formula  symmetry  system  method  remark  average volume per atom [Å^3/atom]
Ca2CoAg  P4/mmm  -2% biaxial strain in the (001) plane  revPBE  doubtful  23.1
Cd2HgS3  P3m1, trigonal  -1% equibiaxial strain in (0001)  PET-OMAD-S (machine-learned potential)  -  24.7